Simulation summary

CaPt2AlSn in P4/nmm / DFT-r2SCAN / rigidity modulus 19.9 GPa / Young's modulus of elasticity 56.1 GPa / Poisson's coefficient ν 0.41 / calculated density 9.45 g/cc / bulk modulus −V(∂P/∂V) 92.8 GPa / elastic anisotropy index Aᵁ 1.9
Tl3MnCl7 in P4/mbm / r²SCAN+U+rVV10 / net spin moment 0.27 μB per atom